Task: estimate the r²SCAN+rVV10 result for amorphous AlSiOx (Al:Si = 74:26) (remark: a learned potential made the glass).
Answer: harmonic cV at 500 K 1.00 J/g·K and harmonic cV at 600 K 1.06 J/g·K

Task: estimate the r²SCAN with HSE06's shift result for amorphous Ge–Te–S (20 at.% Ge, 12 at.% Te and 68 at.% S) (remark: a learned potential made the glass).
Answer: n (λ = 1550 nm) 2.306

Q: What does r²SCAN+rVV10 give for amorphous Sb27Sn8Se65 (remark: a learned potential made the glass)?
A: The density ρ is 5.15 g cm⁻³.

Task: estimate the r²SCAN+rVV10 result for amorphous B₀.₅₄₉C₀.₄₅₁:H (18 at.% H, 2.397 g/cm3) (remark: a learned potential made the glass; the glass is under strong stress; this method failed its lab check; its conductivities tend to be low).
Answer: κAF at 100 K 0.448 W/mK, κAF at 150 K 0.803 W/mK, κAF at 200 K 1.13 W/mK, κAF at 250 K 1.40 W/mK, κAF at 400 K 1.94 W/mK and κAF at 500 K 2.14 W/mK